Simulation summary

FO3ScSr2 (space group #129); r2SCAN; lattice constant a: 4.044 Å; lattice constant c: 12.88 Å
PPt3Sr4 (space group #25), point defect Hf_Sr (next to 4 P and 3 Pt), sublattice concentration 1/16; r2SCAN; lattice constant a: 4.423 Å; lattice constant b: 4.371 Å; lattice constant c: 10.91 Å; change in volume per atom: -1.754 %